Calculated properties

Na4Br3Cl (space group Pm-3m), on the lattice of Ag4Br3Cl
functional: revPBE
effective mass of electrons: 0.34 mₑ

WMoS4, sheet, +0.75% biaxial strain in its plane
functional: GLLB-SC
effective mass of electrons: 0.37 mₑ

HfSnO₄ (space group Pmma), -3% biaxial strain in the (100) plane
functional: r²SCAN
effective mass of electrons: 0.75 mₑ

LaN3O6 (space group R3m), -2.4% biaxial strain in the (0001) plane
functional: PBEsol
remark: doubtful
effective mass of electrons: 3.88 mₑ

LaHO₂ (space group P2₁/m), -1.5% biaxial strain in the (001) plane
functional: PBEsol
effective mass of electrons: 0.54 mₑ

InGa₄AlN₆ (space group Cm), +2% biaxial strain in the (010) plane
functional: PBE
effective mass of electrons: 0.13 mₑ

Ga3B2N5 (space group I-4m2)
functional: r²SCAN
effective mass of electrons: 0.34 mₑ

AgInCl₄ (space group R3̄m)
functional: PBE+D3(BJ)
effective mass of electrons: 0.41 mₑ